BeHg2Zn2Se5 (I-4m2) was studied in N12-SX, where its theoretical bandgap equals 1.38 eV.